DFT results

Formula, Space group, Case, Theory, Remark, Mean electronic relative permittivity, Long-wavelength refractive index (mean over directions)
Ca3PbS4, "P4/mmm, no. 123", at 2 GPa, DFT (LDA), doubtful, 8.111, 2.848